DFT results

compound; case; functional; remark; shortest bond from adsorbate Rh to surface Rh [Å]; d_min(C–Rh), adsorbate C to surface Rh [Å]; adsorbate C–C bond length [Å]; r_max(Rh–C), adsorbate-internal bonds [Å]; r_max(C–O), adsorbate-internal bonds [Å]
Rh(CH2CHCH2)(CO)2 adsorbed on Rh(211) precovered with 7.5 NH per nm²; 1.07 nm² cell; rev-vdW-DF2; the layer rearranges into a higher form than its reference, and a lower one may exist; 2.59; 2.02; 1.47; 2.13; 1.19